O interstitial in 1:3:6 (In:Ga:Zn) amorphous In-Ga-Zn oxide (at a site where it rests at charge 0 as a peroxide ion, with O bonded to Ga at 1.95 Å, Zn at 2.00 Å, Zn at 2.23 Å, and O bonded to In at 2.31 Å, In at 2.36 Å, Fermi level at the conduction band minimum, against ½O2) was studied in r2SCAN (remark: a learned potential made the glass; not checked against measurements, and a related check on crystals missed; a single hole may be bound too weakly; one site in one model), where its formation energy (charge -1) equals 0.16 eV.

adsorbed BHOH on Ru(0001) was studied in RPBE//rev-vdW-DF2 (remark: the same calculation in rev-vdW-DF2 missed its lab check; a bond is so stretched that an adsorbate may be little more than its pieces), where its formation energy (against BH3(g), H2O(g) and H2(g)) equals -2.50 eV.